DFT results

- amorphous InGaZnO4 (cooled at 270 K/ps), Zn atom (neighbours O at 1.92, 1.97 and 2.02 Å; nearest metal Zn at 2.79 Å; 2.13 Å from the defect) at an O vacancy (charge +1; the missing O was bonded to 1 In, 1 Ga and 2 Zn; nearest metals Ga at 1.8 Å, Zn at 2.1 Å, In at 2.3 Å, Zn at 2.7 Å and Ga at 3.5 Å): r²SCAN (remark: not checked against measurements; a learned potential made the glass; it may ionize in a larger cell; the isotropic part lacks core polarization; this form is never the stable one in HSE06) ⁶⁷Zn Fermi contact coupling constant 136 MHz, smallest-magnitude principal value of the ⁶⁷Zn hyperfine tensor 129 MHz, ⁶⁷Zn hyperfine tensor eigenvalue of second-largest magnitude 131 MHz, ⁶⁷Zn hyperfine coupling A_zz (largest-magnitude principal value) 148 MHz